Crystal & System & Functional & Density of states within about 0.2 eV of the Fermi energy [states/eV per atom] \\
\hline
CaLaPd$_{4}$Ga$_{2}$ & (11-20) slab, about 9 Å thick, with Ba for the outermost Ca & vdW-DF-cx & 0.581 \\